Computed values

LaAuO2 (space group R-3m, No. 166), +1.5% biaxial strain in the (0001) plane / GGA-PBEsol (remark: without LO-TO splitting) / top zone-centre optical mode 638 cm⁻¹